Simulation summary

1. ferroelectric orthorhombic hafnium oxide, La(Hf), charge 0, spin 1/2, about C1 symmetry, nucleus: Hf with 7 O at 2.03 to 2.27 Å, 4.01 Å from the atom with the most spin: DD-PBE0 on HSE06 geometries (remark: a lower, rearranged state exists; the electron may be partly the host's own; the isotropic part lacks core polarization) ¹⁷⁷Hf isotropic hyperfine parameter a_iso 12.8 MHz, dipolar ¹⁷⁷Hf hyperfine coupling constant T (A∥ = a_iso + 2T) 5.05 MHz